Computed values

gaseous MoO2F2⁺, doublet, cation of: difluorodioxomolybdenum / ωB97X-D3(BJ) / O-Mo-O angle: 99 degrees
gaseous MoO2Cl2⁺, doublet, cation of: dichlorodioxomolybdenum / ωB97X-D3(BJ) / O-Mo-O angle: 101 degrees
gaseous MoO2MeCl, name: chloro(methyl)dioxomolybdenum / ωB97X-D3(BJ) / O-Mo-O angle: 109 degrees
gaseous MoO2EtCl⁻, doublet, anion of: chloro(ethyl)dioxomolybdenum / ωB97X-D3(BJ) / O-Mo-O angle: 120 degrees